Computed values

LDA gives BiAs₂PS₆ (#6) an average electron effective mass of 0.28 m_e.
r2SCAN+SOC gives Ca4TaSbN6 (C2) an average electron effective mass of 0.52 m_e.
r2SCAN gives NbCoSi (F-43m) an average electron effective mass of 0.23 m_e.
LDA gives InTlSeBr₆ (#82) an average electron effective mass of 0.48 m_e.
SCAN+rVV10 gives BaCaN12 (Pm) an average electron effective mass of 1.73 m_e.
r2SCAN+D3(BJ) gives CaAs2S4 (R-3m) an average electron effective mass of 0.29 m_e.
r2SCAN predicts that Al₃In₂P₄As (#44) (remark: doubtful) has an average electron effective mass of 0.34 m_e.
mTASK gives Mo₃S₃Se₂Te (#8) (remark: doubtful) an average electron effective mass of 0.71 m_e.
r2SCAN gives SnSc₂Se₃S (#8) an average electron effective mass of 0.40 m_e.
LDA gives CaMgTl2Br6 (R-3) an average electron effective mass of 0.51 m_e.
r2SCAN gives YAgSe2 (C2/m) (remark: doubtful) an average electron effective mass of 0.83 m_e.
LDA gives HfSn2GeO8 (Immm) an average electron effective mass of 0.25 m_e.
HSE06 gives Hg2SiGeP4 (I-4) an average electron effective mass of 0.10 m_e.
r2SCAN predicts that MgLiRbSe₂ (#119) has an average electron effective mass of 0.25 m_e.
PBEsol predicts that LaNaSSe (#160) has an average electron effective mass of 0.60 m_e.
PBEsol predicts that Lu₂O₂Te (#164) (remark: doubtful: the gap is so narrow that the bands may be inverted) has an average electron effective mass of 0.34 m_e.
r2SCAN gives Pb2CdSnS4 (R3m) (remark: doubtful) an average electron effective mass of 0.29 m_e.
PBEsol predicts that ZnCd₂MgO₄ (#38) has an average electron effective mass of 0.10 m_e.
WC gives Ca₄AsSeSCl (#119) (remark: doubtful) an average electron effective mass of 0.40 m_e.
r2SCAN predicts that AlIn₄AuSe₈ (#111) has an average electron effective mass of 0.14 m_e.
HISS gives PbCl₂F (#139) an average electron effective mass of 0.29 m_e.
MGGAC gives AuRbClF₂ (#12) (remark: doubtful) an average electron effective mass of 5.25 m_e.
rVV10 predicts that SrTlFCl₂ (#11) has an average electron effective mass of 0.68 m_e.
r2SCAN predicts that Ba₁₀SbP₇ (#5) has an average electron effective mass of 1.18 m_e.
LDA predicts that AuBa₂As (#160) has an average electron effective mass of 0.32 m_e.
r2SCAN predicts that SrZrTeO6 (P312) has an average electron effective mass of 0.58 m_e.
PBEsol predicts that HgBaNaAs (#216) has an average electron effective mass of 0.17 m_e.
BLYP+D3(BJ) gives InAl4P5 (R3m) an average electron effective mass of 0.36 m_e.
EV93 gives Rb₄SSe (#166) an average electron effective mass of 0.37 m_e.
PBEsol predicts that MgSrSe₂ (#160) (remark: doubtful) has an average electron effective mass of 0.18 m_e.
TASK predicts that TiCa₄SiO₈ (#65) (remark: doubtful) has an average electron effective mass of 1.28 m_e.
PBEsol gives KPdO6Br (P312) (remark: doubtful) an average electron effective mass of 2.40 m_e.